Computed values

Compound & System & Theory & Remark & Result \\
\hline
bilayer of GaSe-type GaInSe2 (Se-In-Ga-Se from the bottom) on GaSe-type GaInSe2 (Se-Ga-In-Se from the bottom) in AbbA BaaB stacking & stacking written from the bottom layer up, anion sites capitalized & optB86b-vdW & not checked against measurements; sensitive to the choice of valence shells & interlayer spacing between the facing atomic planes 3.118 Å \\
bilayer WSSe with the S–S interface (Se–W–S/S–W–Se) and AbA BcB stacking & ε_biaxial = +2%, registry given bottom first, anions in caps & rev-vdW-DF2 & not checked against measurements; sensitive to the choice of valence shells & interlayer spacing between the facing atomic planes 2.983 Å \\
a parallel bilayer of GaSe in AbbA BccB stacking & at +2% biaxial strain, sites lettered from the bottom, anions in capitals & rev-vdW-DF2 & not checked against measurements; sensitive to the choice of valence shells & interlayer spacing between the facing atomic planes 3.165 Å \\
SnSSe (Se-Sn-S from the top) on ZrSe2 in the AbC AbC stacking & registry given bottom first, anions in caps, strained to a shared lattice constant a & DFT (LDA) & not checked against measurements; rough, as the gap is nearly or fully closed & interlayer spacing between the facing atomic planes 2.708 Å; electrostatic potential step (vacuum above minus below) 148.3 mV; interlayer shear mode of rigid layers 21.7 cm-1; interlayer breathing mode of rigid layers 35.9 cm-1 \\